DFT results

Calculations on an In atom (bonded to 5 O at 2.08 to 2.25 Å) in InGaZnO$_{4}$ in a low-density amorphous state at 5.24 g/cm³ (defect-free, quenched sample 7) with r²SCAN (remark: such values missed their lab check, which had only other elements; a learned potential made the glass) yield a quadrupole coupling constant C_Q of ¹¹⁵In of 222 MHz and an asymmetry parameter η of the electric field gradient tensor of 0.35.

With r²SCAN, we obtain for an In atom (bonded to 6 O at 2.08 to 2.39 Å) in amorphous In-Ga-Zn oxide (In:Ga:Zn = 10:1:1) (defect-free, quenched sample 4) (remark: such values missed their lab check, which had only other elements; a learned potential made the glass) a quadrupole coupling constant C_Q of ¹¹⁵In of 277 MHz and an asymmetry parameter η of the electric field gradient tensor of 0.67.

With HSE06 on r2SCAN geometries, we obtain for an In atom (bonded to 5 O; 3.05 Å from the defect) at an O vacancy (charge 0; the missing O was bonded to 3 Ga; nearest metals Ga at 1.5 Å, Ga at 1.7 Å, Ga at 2.5 Å, In at 3.0 Å and Ga at 3.3 Å) in amorphous In-Ga oxide (In:Ga = 1:1) (remark: such values missed their lab check, which had only other elements; a learned potential made the glass) a quadrupole coupling constant C_Q of ¹¹⁵In of 280 MHz.

Calculations on an In atom (bonded to 6 O; 2.85 Å from the defect) at interstitial H (charge +1; as a hydroxyl; nearest metals Zn at 2.3 Å, Zn at 2.4 Å, In at 2.7 Å, In at 2.8 Å and Ga at 2.9 Å) in amorphous multicomponent oxide with In, Ga and Zn cations in a mole ratio of 4:2:3 with r²SCAN (remark: such values missed their lab check, which had only other elements; a learned potential made the glass; the structure isn't a minimum in HSE06; includes a lasting rearrangement of the glass) yield a quadrupole coupling constant C_Q of ¹¹⁵In of 207 MHz and an asymmetry parameter η of the electric field gradient tensor of 0.38.

With LAK on r2SCAN geometries, we obtain for an In atom (bonded to 6 O; 2.18 Å from the defect) at an O vacancy (charge +2; the missing O was bonded to 3 In; nearest metals In at 2.2 Å, In at 2.3 Å, In at 2.3 Å, In at 3.6 Å and In at 3.6 Å) in non-crystalline In-Ga oxide of metal composition In:Ga = 3:1 (remark: such values missed their lab check, which had only other elements; a learned potential made the glass) a quadrupole coupling constant C_Q of ¹¹⁵In of 105 MHz.

With HSE06 on r2SCAN geometries, we obtain for an In atom (bonded to 4 O; 2.87 Å from the defect) at an O vacancy holding one H (charge -1; as H on metal; the missing O was bonded to 3 In and 1 Ga; nearest metals In at 2.2 Å, In at 2.2 Å, Ga at 2.6 Å, In at 2.9 Å and In at 3.0 Å) in amorphous multicomponent oxide with In, Ga and Zn cations in a mole ratio of 4:1:1 (remark: such values missed their lab check, which had only other elements; a learned potential made the glass; metals trap two of the electrons, and in HSE06 such forms are almost never as stable as charge +1; includes a lasting rearrangement of the glass) a quadrupole coupling constant C_Q of ¹¹⁵In of 150 MHz.

With HSE06 on r2SCAN geometries, we obtain for an In atom (bonded to 5 O at 2.05 to 2.45 Å) in amorphous multicomponent oxide with In, Ga and Zn cations in a mole ratio of 3:1:2 (defect-free, quenched sample 7) (remark: such values missed their lab check, which had only other elements; a learned potential made the glass) a quadrupole coupling constant C_Q of ¹¹⁵In of -340 MHz.

With r2SCAN with semicore states, we obtain for an In atom (bonded to 5 O at 2.04 to 2.19 Å) in amorphous multicomponent oxide with In, Ga and Zn cations in a mole ratio of 2:2:1 (defect-free, quenched sample 6) (remark: such values missed their lab check, which had only other elements; a learned potential made the glass; the sign means little, as η is near 1) a quadrupole coupling constant C_Q of ¹¹⁵In of 240 MHz.

With HSE06 on r2SCAN geometries, we obtain for an In atom (bonded to 6 O; 2.87 Å from the defect) at interstitial H (charge +1; as a hydroxyl; nearest metals In at 2.5 Å, Ga at 2.7 Å, In at 2.7 Å, In at 2.9 Å and Ga at 2.9 Å) in amorphous multicomponent oxide with In, Ga and Zn cations in a mole ratio of 2:1:2 (remark: such values missed their lab check, which had only other elements; a learned potential made the glass) a quadrupole coupling constant C_Q of ¹¹⁵In of -197 MHz.

With HSE06 on r2SCAN geometries, we obtain for an In atom (bonded to 6 O; 3.83 Å from the defect) at interstitial H (charge +1; as a hydroxyl; nearest metals Zn at 2.4 Å, In at 2.5 Å, Zn at 2.6 Å, In at 2.7 Å and Zn at 2.7 Å) in amorphous In-Zn oxide (In:Zn = 1:1) (remark: such values missed their lab check, which had only other elements; a learned potential made the glass; includes a lasting rearrangement of the glass; the sign means little, as η is near 1) a quadrupole coupling constant C_Q of ¹¹⁵In of 199 MHz.

With r²SCAN, we obtain for an In atom (bonded to 5 O; 2.25 Å from the defect) at an O vacancy (charge +2; the missing O was bonded to 2 In and 1 Ga; nearest metals In at 2.3 Å, Ga at 2.4 Å, In at 2.4 Å, In at 2.7 Å and Ga at 3.5 Å) in amorphous multicomponent oxide with In, Ga and Zn cations in a mole ratio of 2:1:1 (remark: such values missed their lab check, which had only other elements; a learned potential made the glass; includes a lasting rearrangement of the glass) a quadrupole coupling constant C_Q of ¹¹⁵In of 175 MHz and an asymmetry parameter η of the electric field gradient tensor of 0.89.

Calculations on an In atom (bonded to 6 O at 2.15 to 2.28 Å) in amorphous multicomponent oxide with In, Ga and Zn cations in a mole ratio of 5:1:3 (defect-free, quenched sample 3) with r2SCAN with semicore states (remark: such values missed their lab check, which had only other elements; a learned potential made the glass; the sign means little, as η is near 1) yield a quadrupole coupling constant C_Q of ¹¹⁵In of -67 MHz.

With LAK on r2SCAN geometries, we obtain for an In atom (bonded to 5 O at 2.03 to 2.35 Å) in amorphous In-Ga-Zn oxide (In:Ga:Zn = 1:4:1) (defect-free, quenched sample 2) (remark: such values missed their lab check, which had only other elements; a learned potential made the glass) a quadrupole coupling constant C_Q of ¹¹⁵In of -300 MHz.

Calculations on an In atom (bonded to 6 O; 2.98 Å from the defect) at interstitial H (charge -1; as a hydroxyl; nearest metals Zn at 2.2 Å, In at 2.4 Å, Zn at 2.5 Å, In at 2.6 Å and Zn at 2.6 Å) in non-crystalline In-Zn oxide of metal composition In:Zn = 1:3 with r²SCAN (remark: such values missed their lab check, which had only other elements; a learned potential made the glass; it may ionize in a larger cell; metals trap two of the electrons, and in HSE06 such forms are almost never as stable as charge +1; includes a lasting rearrangement of the glass; the sign means little, as η is near 1) yield a quadrupole coupling constant C_Q of ¹¹⁵In of -79 MHz and an asymmetry parameter η of the electric field gradient tensor of 0.90.